| Formula | Space group | Method | Remark | Formation enthalpy [eV atom⁻¹] |
|---|---|---|---|---|
| VLi7As4 | C2/c, #15 | DFT-PBE | - | -0.66 |
| Tl3Cl2I | P-6m2, #187 | DFT (LDA) | doubtful: it includes the strain energy of another functional's geometry | -0.93 |
| AlAuRu3B7 | Pm, #6 | DFT-PBE | doubtful: it includes the strain energy of another functional's geometry | -0.02 |
| PbGe | I-4m2 | rSCAN | doubtful: it includes the strain energy of another functional's geometry | 0.35 |
| Ru3PbO8 | Cmmm, #65 | DFT (LDA) | - | -1.36 |
| Pb2AsPS6 | C2/m, #12 | rSCAN | doubtful: it includes the strain energy of another functional's geometry | -0.10 |
| Zn6Se5Te | P3m1, #156 | DFT-PBEsol | - | -0.60 |
| Mg2Li2CO | R3m, #160 | DFT-PBEsol | - | -0.63 |
| TaLaPb2O6 | Amm2, #38 | SevenNet-0 (machine-learned potential) | - | -2.30 |
| InCo4Fe2Si | R-3m, #166 | DFT-PBE | - | -0.15 |
| ScSb3Se3Te3 | R3m, #160 | PBE+D3(BJ) | - | -0.49 |
| Hf3BaO6 | P4/mmm, #123 | DFT-PBE | - | -2.70 |
| In4CuPd | I422, #97 | WC | - | -0.21 |
| NiLiO6Br | P312, #149 | PW91 | - | -0.32 |
| Al6P5N | P31m, #157 | LAK | - | -0.80 |
| AlGa4InSb6 | R3, #146 | r2SCAN+D4 | - | -0.20 |